Simulation summary

Crystal; Space group; Case; Theory; Result
ZrLa3S5; C2/m, #12; no spin; r2SCAN+rVV10; volume 23.6 A^3/atom
NaLi4Sc6Cr3O6(CO3)10; P-1; -; DFT-r2SCAN; "theoretical density 3.16 g/cm3; formation energy with respect to competing phases 18 meV atom⁻¹; cohesive energy of the solid 6.00 eV per atom"
Ti3SiO8; Pnn2, #34; -; r2SCAN+U; "theoretical density 4.32 g/cm3; formation energy with respect to competing phases 83 meV atom⁻¹"
Al2GeSiTe6; R3, #146; -; r2SCAN+rVV10; volume 29.2 A^3/atom